{"formula": "amorphous SiO2 with 4.1 OH per nm²", "case": "reaction [C11H19O2]* + RuO4 → [C11H19O2]O2RuO2* at a full inhibitor layer of 2,2,6,6-tetramethyl-3,5-heptanedione (enol) (bound by Hthd + OH* → C11H19O2* + H2O; 1.4 per nm²), 1.45 nm² cell, gas at 10 Pa", "xc": "transition-state theory on HSE06-D3(BJ)//r²SCAN+rVV10", "remark": "not checked against measurements; one patch of a glass that a learned potential made; the product can fall back, so it assumes a further step that takes 1 s; the reference layer relaxed to a lower form; the slab has a lower form; with estimated vibrations", "log10 of the net rate per site in s⁻¹ at 150 °C, for this reaction in the absence of competing ones": -2.0, "log10 of the net rate per site in s⁻¹ at 250 °C, for this reaction in the absence of competing ones": -1.6, "log10 of the net rate per site in s⁻¹ at 350 °C, for this reaction in the absence of competing ones": -1.2}